Computed values

Compound  Symmetry  Case  Functional  Remark  Result
Fe₄Co₃  No. 139  pressure: 16 GPa  DFT-PBEsol  -  density of electronic states g(E) within roughly 0.2 eV on either side of the Fermi level 0.801 states/eV per atom; spin polarisation of the electronic states near the Fermi level -52.81 %; largest atomic spin magnetic moment 2.592 μ_B
LaNiRhSn₂  No. 129  (001) biaxial strain, ε = -1.5%  MS1  doubtful  density of electronic states g(E) within roughly 0.2 eV on either side of the Fermi level 0.443 states/eV per atom
Ga₄AlN₂Sb₃  No. 160  -  DFT-PBEsol  -  density of electronic states g(E) within roughly 0.2 eV on either side of the Fermi level 0.228 states/eV per atom
YC  No. 187  -  r2SCAN+SOC  -  density of electronic states g(E) within roughly 0.2 eV on either side of the Fermi level 0.852 states/eV per atom; Fermi-surface average of vF 3.914 10⁵ m/s; energy relative to the Cmcm phase 346.2 meV per atom
TaCo₃B₂  No. 191  -  DFT-r2SCAN  -  density of electronic states g(E) within roughly 0.2 eV on either side of the Fermi level 0.452 states/eV per atom
Mg₇Cd  No. 187  -  SCAN  doubtful  density of electronic states g(E) within roughly 0.2 eV on either side of the Fermi level 0.282 states/eV per atom
TaMo₂Se₂Te₄  No. 156  -  DFT-HSE06  -  density of electronic states g(E) within roughly 0.2 eV on either side of the Fermi level 0.299 states/eV per atom
Hf₅Bi₄  No. 87  (001) biaxial strain, ε = -0.8%  MS0  -  density of electronic states g(E) within roughly 0.2 eV on either side of the Fermi level 1.024 states/eV per atom
Ca₃Ga₄Si₂  No. 12  uniaxial ε_[100] = +2%, ε⊥ = 0  DFT (LDA)  -  density of electronic states g(E) within roughly 0.2 eV on either side of the Fermi level 0.301 states/eV per atom
Nb₄P₅  No. 87  -  DFT-r2SCAN  -  density of electronic states g(E) within roughly 0.2 eV on either side of the Fermi level 0.522 states/eV per atom
Ba2CaAu  Pmmn  -2.4% biaxial strain in the (100) plane  rMGGAC  -  density of electronic states g(E) within roughly 0.2 eV on either side of the Fermi level 1.135 states/eV per atom
rock-salt InSb  -  pressure: 1 GPa  DFT-HSE06  -  density of electronic states g(E) within roughly 0.2 eV on either side of the Fermi level 0.520 states/eV per atom; Fermi-surface average of vF 11.55 10⁵ m/s
Ta₂Zn  No. 69  uniaxial ε_[010] = +2%, ε⊥ = 0  SCAN  -  density of electronic states g(E) within roughly 0.2 eV on either side of the Fermi level 0.722 states/eV per atom; Fermi-surface average of vF 4.664 10⁵ m/s
In₂B₂N₃Sb  No. 44  -  MS2  -  density of electronic states g(E) within roughly 0.2 eV on either side of the Fermi level 0.163 states/eV per atom
SnC  No. 166  keeping the GeC lattice  DFT-r2SCAN  -  density of electronic states g(E) within roughly 0.2 eV on either side of the Fermi level 0.112 states/eV per atom
HfTi₂C₂  No. 156  pressure: 10 GPa  MN15-L  -  density of electronic states g(E) within roughly 0.2 eV on either side of the Fermi level 0.297 states/eV per atom
Ir₄AgCu  No. 38  uniaxial ε_[010] = +2.4%, ε⊥ = 0  DFT-r2SCAN  -  density of electronic states g(E) within roughly 0.2 eV on either side of the Fermi level 1.177 states/eV per atom; strain energy 7.977 meV per atom; uniaxial stress (tension positive) 6.463 GPa
Zr₄N₃  No. 160  (0001) biaxial strain, ε = -1.6%  LAK  doubtful: the average over energy may be far from the value at the Fermi level itself, and can even change the other way  density of electronic states g(E) within roughly 0.2 eV on either side of the Fermi level 0.624 states/eV per atom
Ga3AlN2As2  Pm  -  DFT-PBEsol  -  density of electronic states g(E) within roughly 0.2 eV on either side of the Fermi level 0.050 states/eV per atom
orthorhombic Ti₃Sn  -  (001) biaxial strain, ε = -4.5%  vdW-DF-cx  -  density of electronic states g(E) within roughly 0.2 eV on either side of the Fermi level 0.927 states/eV per atom; strain energy 61.26 meV per atom; mean in-plane stress σ∥ (positive = tensile) -13.57 GPa
MoPtGa  Cmmm  +2% uniaxial strain along [100], other dimensions held  MS-PBEl  -  density of electronic states g(E) within roughly 0.2 eV on either side of the Fermi level 0.590 states/eV per atom
SnTi₂Te₃Se₃  No. 156  keeping the SnPd₂Te₃Se₃ lattice  rev-vdW-DF2  -  density of electronic states g(E) within roughly 0.2 eV on either side of the Fermi level 0.711 states/eV per atom
Hf₂Ni₄ZnGa  No. 164  +1.6% uniaxial deformation along [1-100]  DFT (LDA)  -  density of electronic states g(E) within roughly 0.2 eV on either side of the Fermi level 0.641 states/eV per atom
D022 NbAl₃  -  (110) biaxial strain, ε = -1%  DFT-r2SCAN  -  density of electronic states g(E) within roughly 0.2 eV on either side of the Fermi level 0.144 states/eV per atom; strain energy 3.549 meV per atom; mean in-plane stress σ∥ (positive = tensile) -3.690 GPa
Zr₂HfPdSi₄  No. 6  +1.2% uniaxial deformation along [100]  DFT-PBEsol  -  density of electronic states g(E) within roughly 0.2 eV on either side of the Fermi level 0.536 states/eV per atom; strain energy 1.373 meV per atom; uniaxial stress (tension positive) 1.936 GPa
Cr₃Sn  No. 223  -  LAK  -  density of electronic states g(E) within roughly 0.2 eV on either side of the Fermi level 0.892 states/eV per atom
Sc4GaSeS2  P2/m  -  r2SCAN+rVV10  -  density of electronic states g(E) within roughly 0.2 eV on either side of the Fermi level 0.395 states/eV per atom
Cd₃PbS₃Se  No. 123  keeping the Cd₃HgS₃Se lattice  LDA+SOC  -  density of electronic states g(E) within roughly 0.2 eV on either side of the Fermi level 0.158 states/eV per atom
TiMnPd₆  No. 123  -  LDA+SOC  -  density of electronic states g(E) within roughly 0.2 eV on either side of the Fermi level 0.795 states/eV per atom; largest atomic spin magnetic moment 3.754 μ_B; maximum magnitude of the site-projected orbital moment 0.014 μ_B
Sn3Se3S2Te  Cm  on the lattice of W3Se3S2Te  DFT (LDA)  -  density of electronic states g(E) within roughly 0.2 eV on either side of the Fermi level 0.362 states/eV per atom
Mg2TaPt4Si3  P-4m2  -  r2SCAN+SOC  doubtful  density of electronic states g(E) within roughly 0.2 eV on either side of the Fermi level 0.329 states/eV per atom
MgY2Cu2  P4/mbm  -  DFT-HSE06  -  density of electronic states g(E) within roughly 0.2 eV on either side of the Fermi level 0.914 states/eV per atom